DFT results

- La₄P₂SeBr (P2/m): r²SCAN+rVV10 selenium 4p occupation number per atom 4.6, occupied Se 4p band center relative to the Fermi level -4.12 eV, bromine 4p occupation number per atom 5.2, occupied Br 4p band center relative to the Fermi level -6.44 eV
- Sc₆ZnP₂Se₃ (C2/m): r2SCAN meta-GGA modulus of rigidity 49.8 GPa, Young's modulus (Y) 125 GPa, Poisson's ratio 0.26, volumetric mass density 4.42 g/cc, bulk modulus under hydrostatic loading 86.9 GPa, elastic anisotropy index Aᵁ 0.88
- Y₆GaSe₄ (Cmcm): r²SCAN+rVV10 Ga magnetic moment -0.03 μ_B
- BaBeCl₄ (Pnna): r²SCAN+rVV10 electron DOS mass mde 1.5 mₑ, effective density of states at the conduction band edge at 300 K 4.7e+19 cm⁻³, energy separation between the two lowest conduction bands 0.29 eV, mh* 3.1 mₑ, mh* (DOS) 3.4 mₑ, VB effective density of states at 300 K 1.6e+20 cm⁻³
- Na₃AuO₂ (Ibam): r²SCAN shifted to the HSE06 gap long-wavelength index of refraction 2.04, electronic dielectric constant 4.14, refractive index at 589 nm 2.14, long-wavelength birefringence 0.160, birefringence at a wavelength of 589 nm 0.228, photon energy at which the direct absorption coefficient reaches 1 μm⁻¹ 3.03 eV
- triclinic Cu₄O(AsO₄)₂: r²SCAN+U E_hull 10 meV atom⁻¹, volumetric mass density 5.02 g/cc
- Na₂ScCrF₈ (Cmmm): HSE06 hybrid DFT largest absolute integrated magnetization in any Cr atomic sphere 2.40 μ_B
- Fr₃CeF₆ (C2/m): r²SCAN+U mean Bader charge on francium atoms 0.93 e, mean Bader charge on cerium atoms 2.29 e, mean Bader charge on fluorine atoms -0.85 e
- La₂CrO₂Se₂ (P1̄): r2SCAN meta-GGA modulus of rigidity 36.2 GPa, Young's modulus (Y) 94.0 GPa, Poisson's ratio 0.30, volumetric mass density 6.12 g/cc, bulk modulus under hydrostatic loading 75.7 GPa, elastic anisotropy index Aᵁ 0.76
- Cs2Mg3GeAs4 (C222): r²SCAN+rVV10 shifted to the HSE06 gap real part of the refractive index for E ∥ a at 589 nm 3.05, b-axis refractive index at 589 nm 2.76, refractive index n in the crystallographic c direction at λ = 589 nm 3.06
- Ca2Pd2As (Immm): r2SCAN meta-GGA abs. cross section per particle volume (small sphere in water, 400–700 nm) 18 μm²/μm³, abs. cross section per particle volume (small sphere in water, 700–1350 nm) 5.6 μm²/μm³
- MgZnGeO4 (Imma): r2SCAN meta-GGA mean Bader basin volume V_Bader of Mg 4.4 Å^3, mean Bader basin volume V_Bader of Zn 8.3 Å^3, mean Bader basin volume V_Bader of Ge 7.8 Å^3, mean Bader basin volume V_Bader of O 12.7 Å^3
- Sr₃MoO₆ (P2₁/c): r2SCAN meta-GGA EFG tensor eigenvalue Vzz for Mo 2.03 ×10²¹ V/m², η of the EFG at Mo 0.79, modulus of the molybdenum nuclear quadrupole coupling e²Qq/h 1.08 MHz, highest-frequency Mo NQR line 0.296 MHz
- LuNiGa2 (Cmcm): r2SCAN meta-GGA abs. cross section per particle volume (small sphere in water, 400–700 nm) 16 μm²/μm³, abs. cross section per particle volume (small sphere in water, 700–1350 nm) 5.2 μm²/μm³
- Ti₆PtBi₂ (P6̄2m): r2SCAN meta-GGA DOS at EF with SOC 0.63 per eV per atom
- AgIn₃P₂Se₂ (P4̄m2): r²SCAN+rVV10 EFG tensor eigenvalue Vzz for Ag -4.09 ×10²¹ V/m², η of the EFG at Ag 0.00, EFG tensor eigenvalue Vzz for P 0.116 ×10²¹ V/m², η of the EFG at P 0.97, EFG tensor eigenvalue Vzz for Se -18.9 ×10²¹ V/m², η of the EFG at Se 0.49
- NiMn(PO₄)₂ (R3): r²SCAN+U second-order elastic constant C15 -1.2 GPa
- CH3CoNa3O7P2 (P21/m): r²SCAN+rVV10 mh* along b 8.9 mₑ
- LiSi₂BO₆ (Ibam): r2SCAN meta-GGA mean Bader charge on lithium atoms 0.91 e, mean Bader charge on silicon atoms 3.36 e, mean Bader charge on boron atoms 2.47 e, mean Bader charge on oxygen atoms -1.68 e
- Ba₂Fe₂As₄O₁₁ (I4/mcm): r²SCAN+U ab-plane effective electron mass 19 mₑ
- LaCuZn₂ (Cmcm): r2SCAN meta-GGA zinc 3d occupation number per atom 9.9, occupied Zn 3d band center relative to the Fermi level -7.42 eV
- Sr₂PdAg₂ (C2/m): r2SCAN meta-GGA lightness (L*) 78, CIELAB red-green coordinate a* -3, b* coordinate in CIELAB colour space 7, C* (CIELAB color) 8
- LaZn₂Al₃ (C2/m): r2SCAN meta-GGA R at λ = 450 nm 65 %, R at λ = 550 nm 64 %, R at λ = 633 nm 65 %, R at λ = 650 nm 65 %
- Y8ZnAl2 (C2/m): r2SCAN meta-GGA E_form -0.2 eV atom⁻¹